First-principles data

1. Fe3Pd2Ni2 (P-1): HSE06 calculated bandgap energy 0.00 eV
2. wurtzite MgS: LDA calculated bandgap energy 3.09 eV
3. TiCoGe (Cmc21): optB88-vdW calculated bandgap energy 0.00 eV
4. FeBi2HfO6 (P21/c), (010) surface, 6.0 Å film: AM05 (remark: doubtful: the gap is so narrow that the bands may be crossed or inverted) calculated bandgap energy 0.13 eV
5. (010)-oriented CoPd2 surface (Immm), t_film = 9.2 Å: AM05 calculated bandgap energy 0.00 eV
6. Zn4Cd3InGa4 (I4mm): HSE06 calculated bandgap energy 0.00 eV
7. (10-10)-oriented Co2Ga2Ge surface (P-3m1), t_film = 13.7 Å: HSE06 calculated bandgap energy 0.00 eV
8. (111)-oriented L12 CrPt3 surface, t_film = 6.7 Å: HSE06 calculated bandgap energy 0.00 eV